Calculated properties

Task: estimate the r2SCAN result for an added Ni atom in a-GeSe (in the 0 charge state, mean over the most stable site of each cell) (remark: this method missed its lab check; a learned potential made the glass).
Answer: distance between Ni and the closest atom 2.29 angstrom